Computed values

Compound & Space group & System & Method & Result \\
\hline
Gd4N2S3 & C2/m & - & DFT (r2SCAN) & V/N 21.9 Å³ per atom \\
La$_3$SbS$_6$ & P2$_1$ & - & DD-RSH-CAM with spin-orbit coupling & calculated bandgap 2.36 eV \\
Eu$_4$LaO$_5$ & I4/mmm & - & DFT (r2SCAN) & mass density 8.44 g cm⁻³; energy above the lowest-energy combination of other phases 10 meV per atom; cohesive energy of the solid 5.72 eV per atom; electronic density of states at the Fermi level N(E$_F$) 0.30 per eV per atom \\
Zr$_3$O$_2$ & R-3m & - & r²SCAN+rVV10 & V/N 14.3 Å³ per atom \\
InYSe$_2$ & R-3m & - & DFT (r2SCAN) & net magnetization 0.00 μ_B/atom \\
ordered Ba$_{0.5}$Ca$_{0.5}$O & I4$_1$/amd & - & hybrid DFT (HSE06) & calculated E$_g$^dir 3.89 eV \\
Ti5Al2C3 & R-3m & interstitial As & DFT (r2SCAN) & E$_{bind}$ (single As interstitial) -0.08 eV; relaxation volume of one As interstitial 7.6 Å^3; As-induced change in net cell magnetic moment (one atom added) 0.00 μ_B \\
FeHg$_8$Cu$_8$Ag$_8$Ge$_7$S$_{32}$ & I-4 & - & DFT (r2SCAN) & K$_0$ 68 GPa \\
Bi2TiO5 & Cmc21 & - & r²SCAN+D4 & mass density 7.29 g cm⁻³; energy above the lowest-energy combination of other phases 19 meV per atom \\
Hf$_3$Se$_2$ & I4/mmm & - & vdW-DF-cx & net magnetization 0.00 μ_B/atom \\
HfTa3N6 & P21/m & - & DFT (r2SCAN) & V/N 10.9 Å³ per atom \\
Zn$_2$Cu$_4$Th & I4/mmm & - & DFT (r2SCAN) & K$_0$ 121 GPa \\